[r2SCANh] Tl5HgNb2S8 (space group I-4m2), far pair (remark: doubtful: it includes the strain energy of another functional's geometry): interaction energy of the pair (negative for attraction) = -0.681 eV
[DFT (r2SCAN)] TiGa6AlAs8 (space group P1, triclinic), two dopants in close proximity (remark: doubtful: the reference from which the result counts may be unsound): interaction energy of the pair (negative for attraction) = -0.332 eV